compound; space group; theory; result
YGa₂Sb; P4/mmm, No. 123; r2SCAN meta-GGA; "interband ε2 (0.5 eV) 112; interband ε2 (0.75 eV) 91; interband ε2 (1 eV) 60; interband ε2 (1.25 eV) 44; interband ε2 (1.5 eV) 41; interband ε2 (2 eV) 30"
Mg2SnN; P63/mmc; r2SCAN meta-GGA; "interband ε2 (0.5 eV) 36; interband ε2 (0.75 eV) 7.2; interband ε2 (1 eV) 2.9; interband ε2 (1.25 eV) 1.9; interband ε2 (1.5 eV) 9.2; interband ε2 (2 eV) 6.1"
LaAuBi; P6₃/mmc, No. 194; r2SCAN+rVV10; "interband ε2 (3 eV) 15; interband ε2 (5 eV) 7.0"
Ni3PtSi4; Pm; r2SCAN meta-GGA; "interband ε2 (3 eV) 13; interband ε2 (5 eV) 13"